Simulation summary

Within HSE06, N_{O}–v_{O} in m-hafnium oxide (O sites: CN = 4 to Hf, d_avg = 2.20 Å, and CN = 4 to Hf, d_avg = 2.20 Å, M = 0 μB (q = -1), 1 μB (q = -2), metastable at q = -2) (remark: the pair isn't bound at some charges; the host also self-traps holes; such values missed their lab check) is found to have an emission width at 0 K (hole capture at charge -2) of 0.47 eV.